Calculations on a Zr atom (bonded to 6 O at 2.07 to 2.59 Å; 2.0 Å from the defect's centre; 6.1 Å into the orthorhombic Hf0.5Zr0.5O2 from the interface) at an O vacancy (charge -2; 4.5 Å into the orthorhombic Hf0.5Zr0.5O2 from the interface) in a stack of orthorhombic Hf0.5Zr0.5O2(100) slab supported on non-crystalline SiO2 with HSE06 ΔSCF (remark: atoms' shifts narrowly missed their lab check; one small model of the interface; the alloy is an ordered stand-in) yield a Zr 3d core-level shift vs. the average line in pristine orthorhombic Hf0.5Zr0.5O2 of -2.56 eV.